## Mg2PbZn3Te6 (P3m1, no. 156), lattice parameters set to Mg2HgZn3Te6 values
PBEsol results
avg. NN distance r_NN: 2.669 Å
mean distance between the lead site and the 4 closest atoms: 3.038 Å

## PbGeSi4 (P3m1, no. 156)
PET-MAD-S 1.6 (machine-learned potential) results
formation energy per atom: 0.21 eV per atom

## Ti2Sn3O10 (P4_2/mnm, no. 136)
PBE results
volume per atom: 11.8 Å^3/atom

## SiO2 (P6_222, no. 180), uniaxial [1-100] strain of +1.5%
AM05 results
strain energy per atom: 1.222 meV atom⁻¹
uniaxial normal stress (compression negative): 1.967 GPa